Computed values

[DFT (LDA)] Mg1 O2 (Pa-3, #205), neutral interstitial Li, supercell size: 24 atoms: total spin magnetic moment of the cell = 1 μB, max. atomic spin moment ms = 0.119 μB
[vdW-DF2] Al2 As1 P1 (R3m, #160), Se on the P site (site 1 of 2), substituted fraction x = 1/8 (remark: doubtful): total spin magnetic moment of the cell = 0.307 μB, max. atomic spin moment ms = 0.039 μB
[DFT-PBE] matlockite-type BaFCl (P4/nmm, #129), Te on the Cl site, substituted fraction x = 1/8: total spin magnetic moment of the cell = 1 μB
[DFT-PBEsol] Al1 In1 N2 (P3m1, #156), Zn on the In site (site 2 of 3), 11.1% Zn substitution (remark: doubtful): total spin magnetic moment of the cell = 0.179 μB, max. atomic spin moment ms = 0.026 μB
[PBE+D3(BJ)] Ga1 In3 Se3 Te1 (P3m1, #156), As on the Te site, substituted fraction x = 1/4 (remark: doubtful: the moment doesn't fit the electron count, so bands are partly filled on this k-mesh): total spin magnetic moment of the cell = 0.555 μB, max. atomic spin moment ms = 0.036 μB
[PBE+rVV10L] HfZrGe2O8 (I-4), P substituting for O (site 1 of 2), 1 in 16: total spin magnetic moment of the cell = 1 μB, max. atomic spin moment ms = 0.127 μB
[DFT (LDA)] Mo2 S1 Te3 (P3m1, #156), neutral S self-interstitial, supercell size: 24 atoms: total spin magnetic moment of the cell = 0.001 μB, max. atomic spin moment ms = 0.000 μB
[PBE0] C1 Si1 (P3m1, #156), N on the C site (site 4 of 5), substituted fraction x = 1/20 (remark: doubtful): total spin magnetic moment of the cell = 0.500 μB, max. atomic spin moment ms = 0.008 μB
[LAK] sinoite (Si2N2O), As on the O site, substituted fraction x = 1/6: total spin magnetic moment of the cell = 1 μB, max. atomic spin moment ms = 0.393 μB
[DFT-PBE] Al2 Ga1 In1 Se4, neutral Al vacancy (next to 1 In and 3 Se) in a sheet, supercell size: 32 atoms (remark: doubtful: the moment doesn't fit the electron count, so bands are partly filled on this k-mesh): total spin magnetic moment of the cell = 0.587 μB, max. atomic spin moment ms = 0.024 μB
[DFT-PBE] Hf1 S8 Sn2 Zr1 (P3m1, #156), neutral interstitial H, supercell size: 36 atoms (remark: doubtful): total spin magnetic moment of the cell = 0.000 μB, max. atomic spin moment ms = 0.000 μB
[DFT (LDA)] SnSi2CGe2 (P3m1), B substituting for Si (next to 1 C), under -2% of biaxial strain in the (0001) plane (on the ordered crystal's own axes), 25% B (remark: doubtful): total spin magnetic moment of the cell = 0.188 μB, max. atomic spin moment ms = 0.016 μB
[HSE06+D3(BJ)] SnZrGe2Si2N8 (Pm), B substituting for Ge (site 1 of 2), 1 in 6: total spin magnetic moment of the cell = 1 μB, max. atomic spin moment ms = 0.404 μB
[PBE+D3(BJ)] Hf1 S3 Se1 Zr1 (P3m1, #156), As on the S site (site 1 of 3), substituted fraction x = 1/12 (remark: doubtful): total spin magnetic moment of the cell = 0.240 μB, max. atomic spin moment ms = 0.044 μB
[DFT-PBEsol] O5 Ta2 (Cmmm, #65), neutral O vacancy (site 1 of 3), supercell size: 28 atoms (remark: doubtful: the moment doesn't fit the electron count, so bands are partly filled on this k-mesh): total spin magnetic moment of the cell = 1.189 μB, max. atomic spin moment ms = 0.257 μB
[DFT-PBEsol] InAl3O6 (R3), Zn substituting for Al (site 2 of 3), 1 in 12: total spin magnetic moment of the cell = 1 μB, max. atomic spin moment ms = 0.088 μB